PET-OMat-S (machine-learned potential) predicts that BiAgCs2Br6 double perovskite (biaxial ε∥ = +1.5%, (001) plane) has an E_strained − E_unstrained of 1.269 meV/atom and an average of the two in-plane principal stresses (tension taken as positive) of 0.365 GPa.
DFT (r2SCAN) gives AlNbTi (#194) (+1.2% [11-20]/[1-100] shear strain) (remark: without LO-TO splitting) a highest optical phonon frequency at Γ of 363 cm-1.
MACE-MPA-0 (machine-learned potential) predicts that L10 PtFe (pressure: 12 GPa) (remark: without LO-TO splitting) has a highest optical phonon frequency at Γ of 241 cm-1.
vdW-DF-cx gives VTe2 (#187) a net spin moment of 0.3 μB/atom.
rVV10 predicts that As2Se3 (#164) (biaxial ε∥ = +2.4%, (0001) plane) (remark: without LO-TO splitting) has a highest optical phonon frequency at Γ of 221 cm-1.
HSE06+D3 predicts that ZrHfS3Se (#6) (uniaxially strained by +1% along [001]) has a minimum optical phonon frequency ω_min at the Γ point (imaginary modes negative) of 62.45 cm-1.
r²SCAN+D3(BJ) gives Sn4S6TeSe (#1) a largest normal-mode wavenumber at the simulation cell's Brillouin-zone center of 323.4 cm-1.
PET-MAD-S 1.6+D3(BJ) (machine-learned potential) predicts that NaH4WNS4 (I-4) has a cell volume per atom of 18 Å³ per atom.
hybrid DFT (HSE06) gives TaSrP2O8 (#12) a cell volume per atom of 14 Å³ per atom.
HSEsol predicts that La2Cu2GeAl (#187) (cell parameters taken from La2Cu2GeSn) has an average DOS within approximately ±0.2 eV of the Fermi level of 0.620 states/eV per atom.
PET-OMat-S (machine-learned potential) predicts that HfSr2S4 (#139) has a B0 of 61 GPa.
hybrid DFT (HSE06) gives TiAuAgCs2S4 (#21) (remark: doubtful: it includes the strain energy of another functional's geometry) an enthalpy of mixing ΔH_mix from the C222 end members Cs2Ag2TiS4 and Cs2Au2TiS4 of 1.120 meV/atom.